KNb(BO3)2 (space group R-3)
functional: DFT (r2SCAN)
formation energy: -2.68 eV per atom

TiTaRu2 (space group Fm-3m)
functional: DFT (PBEsol)
density ρ: 12.07 g/cm^3
ΔE vs. competing phases: 25 meV atom⁻¹
D(E_F): 0.85 per eV per atom

CuAu2TaTe4 (space group P3_1)
functional: DFT (r2SCAN)
bulk modulus B_0: 31 GPa

AlOF (space group P-6m2), temperature: 300
functional: DFT (r2SCAN)
highest principal lattice thermal conductivity (LTC) at 300 K from an r2SCAN phonon BTE calculation: 74.79 W/m·K
Tr(κ_L)/3 of the isotopically pure material at 300 K (BTE, r2SCAN functional): 55.50 W/m·K
four-phonon contribution to the total scattering rate of heat-carrying phonons at 300 K (BTE, r2SCAN): 6.5 %
Λ_50 at 300 K (phonon BTE, r2SCAN): 32.7 nm
κ_lat along the a axis at 300 K from the phonon Boltzmann equation in r2SCAN: 45.81 W/m·K
component of the lattice thermal conductivity tensor along b at 300 K (DFT-r2SCAN, BTE): 45.81 W/m·K

NaLiMgSiS4 (space group Pc), temperature: 300
functional: hybrid DFT (HSE06)
lattice contribution to the thermal conductivity at 300 K, maximum over all directions (Boltzmann transport, HSE06): 3.88 W/m·K
κ_L,avg (300 K, isotopically pure, BTE, HSE06): 3.01 W/m·K
HSE06-BTE ratio of four-phonon to total scattering for heat-conducting modes at T = 300 K: 15.0 %
Λ at κ_cum/κ_L = 0.5 (HSE06 phonon BTE, 300 K): 64.6 nm
a-axis lattice thermal conductivity at 300 K (BTE, HSE06): 2.69 W/m·K
BTE-calculated LTC along the b axis at 300 K using HSE06: 2.41 W/m·K

Ca2Sn2Te3Se (space group P2_1/m)
functional: hybrid DFT (HSE06)
computed VBM–CBM gap: 0.75 eV

Cs2ZnPb (space group P4_2/m)
functional: hybrid DFT (HSE06)
computed VBM–CBM gap: 0.59 eV

Mg2Ti3C2O3 (space group R-3m)
functional: DFT (r2SCAN)
D(E_F): 0.20 per eV per atom

As2S3 (space group P6_3)
functional: hybrid DFT (HSE06)
computed direct band gap: 2.53 eV
measured: As2S3 (phase not stated): smallest direct gap 2.9 eV (single crystal, optical absorption and reflectivity)

rhombohedral LaAlO3 (space group R-3c)
functional: r2SCANh
computed VBM–CBM gap: 5.21 eV
measured: band gap 5.6 eV (perovskite)

Al7Si2P7 (space group R3m)
functional: HISS
HISS-predicted energy gap: 1.56 eV
computed smallest vertical gap relative to the band gap E_g, both from HISS: 0.00 eV

OsGaAl (space group Fdd2)
functional: DFT (r2SCAN)
elastic shear modulus: 120 GPa
Young modulus: 302 GPa

eta-AuSn4 (space group Ccce)
functional: DFT (r2SCAN)
bulk modulus B_0: 61 GPa

ZnPdO3 (space group C2/m), (001) facet
functional: r2SCAN+rVV10
E_surf: 1.40 J m-2

CuBe2GaTe4 (space group I-4), temperature: 300
functional: Boltzmann equation in r2SCAN+rVV10
average lattice thermal conductivity at 300 K (r2SCAN+rVV10): 19.0 W/m·K
lattice contribution to the thermal conductivity along the least conducting axis at 300 K, calculated by solving the BTE with the r²SCAN functional: 17.83 W/m·K
lattice thermal conductivity anisotropy ratio κ_max/κ_min at 300 K (BTE, r2SCAN): 1.10
r2SCAN BTE mode-averaged phonon linewidth normalized by frequency at 300 K: 0.67 %
r2SCAN BTE coherent share of κ_lat at 300 K: 0.27 %

LaTiAsO6 (space group P6_322)
functional: r2SCAN+U
elastic shear modulus: 56 GPa
Young modulus: 149 GPa

YTaRu4SnGe (space group P4/mmm), temperature: 300
functional: Boltzmann equation in r2SCAN
r2SCAN BTE mode-averaged phonon linewidth normalized by frequency at 300 K: 0.44 %
r2SCAN BTE coherent share of κ_lat at 300 K: 1.35 %

ScGaTi2Sn2Nb2O16 (space group P2), (211) facet
functional: DFT (r2SCAN)
E_surf: 1.26 J m-2

BaBiO2I (space group Cmcm)
functional: HSE06+D3
formation energy: -1.96 eV per atom

BeSiSb2 (space group I-42d)
functional: r2SCAN+rVV10
κ_lat along the a axis at 300 K from the phonon Boltzmann equation in r2SCAN: 82.12 W/m·K
component of the lattice thermal conductivity tensor along b at 300 K (DFT-r2SCAN, BTE): 82.12 W/m·K
phonon thermal conductivity along the c axis at 300 K from r2SCAN Boltzmann transport calculations: 76.96 W/m·K
Λ_50 at 300 K (phonon BTE, r2SCAN): 310.9 nm
Tr(κ_L)/3 of the isotopically pure material at 300 K (BTE, r2SCAN functional): 89.71 W/m·K
four-phonon contribution to the total scattering rate of heat-carrying phonons at 300 K (BTE, r2SCAN): 18.4 %

InSbSi2Se6 (space group P-31c)
functional: r2SCAN+rVV10
mean atomic volume: 25.7 Å³ per atom

BiInSe (space group Pnma), temperature: 600, bands: hse06, carriers: electrons, doping: 19
functional: strained cells' levels (r2SCAN, without spin-orbit coupling)
electron DP constant: 2.2 eV

BaCaMgCd6P6 (space group P312)
functional: r2SCAN, over all directions
electron effective mass m*: 0.18 m_e

TlGaGeSiO6 (space group I4_1/a), temperature: 300
functional: DFT (r2SCAN)
phonon thermal conductivity along the c axis at 300 K from r2SCAN Boltzmann transport calculations: 0.79 W/m·K

Co7As (space group Fm-3m), double counting: fixed, bands: r2scan, kelvin: 600
functional: r2SCAN+DMFT at 600 K with a fixed double counting, paramagnetic, with an assumed rate for phonons
remark: with mostly assumed scattering
DMFT Seebeck coefficient at 600 K: 17 μV K⁻¹

LiC6 (space group P6_3/mmc)
functional: DFT (r2SCAN)
formation energy: -0.02 eV per atom

ZnIn2Ga2As4Te (space group R3m)
functional: r2SCAN+rVV10
density ρ: 5.53 g/cm^3
ΔE vs. competing phases: 41 meV atom⁻¹
atomisation energy per atom: 3.17 eV per atom

SiS2F12 (space group R-3), (01-15) facet
functional: r2SCAN+rVV10
E_surf: 0.17 J m-2

HoScB4 (space group P6/mmm)
functional: phonons alone in r2SCAN, at 300 K
electron MFP at 300 K from r²SCAN: 10.7 nm

CsTlZrTe3 (space group P21/c), temperature: 300
functional: Boltzmann equation in PET-MAD, on a structure that the potential relaxed and DFT didn't
fractional contribution of the wave-like channel to κ_ph at T = 300 K from the BTE using a machine-learning potential (MLP): 30.43 %
four-phonon scattering fraction for heat-carrying phonons at 300 K (BTE, MLIP): 13.9 %
MFP below which phonons contribute 50% of κ_lat at 300 K (ML potential, BTE): 4.8 nm
lattice thermal conductivity along the a axis at 300 K from the Boltzmann transport equation with a machine learning interatomic potential: 0.20 W/m·K
κ_ph,b (300 K, MLIP + BTE): 0.15 W/m·K
phonon thermal conductivity along the c axis at 300 K from the BTE with an ML potential: 0.60 W/m·K

Ca2YC6 (space group C2/m)
functional: DFT (r2SCAN)
bulk modulus B_0: 79 GPa

Ag3AsSe4 (space group Pmn21), (010) surface
functional: r2SCAN+rVV10
ionization potential: 5.32 eV